Calculated properties

Formula, Symmetry, Case, Theory, Remark, Result
cubic La1 Ni4 Sc1, F-43m, "Zr_Sc defect, 1 in 4", HSEsol, -, average DOS within approximately ±0.4 eV of the Fermi level 0.419 states/eV per atom
cubic Ba1 O4 Y2, Fd-3m, "Rb_Ba defect, 1 in 8", PET-OMat-S (machine-learned potential), -, ΔE_sub 3.35 eV
monoclinic Bi4 Mn1 Ru1, P2/m, -, GGA-PBEsol, -, cell volume per atom 23.8 Å^3/atom
Ag3Cu, P-6m2, "(11-20) surface, 8.4 Å film", GGA-PBEsol, -, γ_surf 1.17 J/m²
Fe4Co3, I4/mmm, "neutral Fe-on-Co antisite (site 2 of 2), 35-atom cell", GGA-PBEsol, -, average DOS within approximately ±0.4 eV of the Fermi level 0.771 states/eV per atom; spin polarization near EF -48.35 %; total spin moment per cell 79.28 μ_B; largest on-site spin moment 2.752 μ_B
tetragonal Au3 Ti1 Zn2, P4/mmm, "(110) surface plane, 10.8 Å film", DFT-LDA, -, work function Φ 4.85 eV
Ba3As2S8, P-3m1, -, rSCAN, -, onset energy of strong light absorption (abs. coeff. 10/μm) 3.360 eV; spectral reflectance at 589 nm 19.27 %; optical constant n at 589 nm 2.563; optical extinction coefficient at a wavelength of 589 nm 0.058; optical constant n at 193 nm 2.356; optical extinction coefficient at a wavelength of 193 nm 1.721
orthorhombic Mg2 Si1, Pnma, "(001) surface plane, 8.0 Å film", EV93, -, work function Φ 3.16 eV
delafossite CuInO2, R-3m, "Nb_In defect, 14.3% Nb", AM05, "doubtful: the moment doesn't fit the electron count, so bands are partly filled on this k-mesh", total spin moment per cell 0.889 μ_B; largest on-site spin moment 0.656 μ_B
tetragonal Nb2 Rh3 Ta1, P4/mmm, "tantalum-site vanadium, 1 in 4", HSEsol, -, average DOS within approximately ±0.4 eV of the Fermi level 0.650 states/eV per atom
hexagonal Co3 Ge2 Sr1, P6/mmm, "Ir_Co defect, 1 in 18", GGA-PBEsol, -, average DOS within approximately ±0.4 eV of the Fermi level 0.944 states/eV per atom
monoclinic Mo7 V5, C2/m, "(100) surface plane, 6.5 Å film", HSE12s, doubtful: it includes the strain energy of another functional's geometry, γ_surf 3.37 J/m²